Within GGA-PBEsol, the (100) face of tetragonal Cu₂PtMn [I4/mmm] (5.5 Å thick film) is found to have a work function of 4.69 eV. PbBi2O6 [P-31m] was studied in optB88-vdW, where its K0 equals 78 GPa. O substituting for C in Sc5C [R-3m] (1 in 4) was studied in r²SCAN+D3(BJ)-ATM, where its substitution energy equals -5.12 eV. Neutral interstitial H (Hᵢ) in trigonal CoOsBaO₆ [P312] (27-atom supercell, referenced to the pure elements) was studied in GGA-PBEsol, where its formation energy equals -0.33 eV. A Zn dopant on an Al site (Zn_Al) (site 1 of 2) in monoclinic Al₂Ga₄N₃P₃ [P2] (substitution level 1/8) was studied in SevenNet-l3i5 (machine-learned potential), where its substitution energy equals 1.36 eV. A Mn dopant on a Mg site (Mn_Mg) in rock-salt magnesium selenide (substitution level 1/27) was studied in LDA+U, where its net magnetic moment of the simulation cell (spin only) equals 5.001 μ_B and its largest local spin magnetic moment μ_spin equals 4.514 μ_B. rhombohedral GaAcF₆ [R3̄m] was studied in r²SCAN, where its ΔHf equals -3.74 eV per atom. L12 Pt3Pb [Pm-3m] was studied in DFT-LDA, where its density of states within about 0.4 eV of the Fermi energy equals 0.353 states/eV per atom.